- Fe3Ni [No. 166]: PBEsol+DMFT theoretical band gap 0.00 eV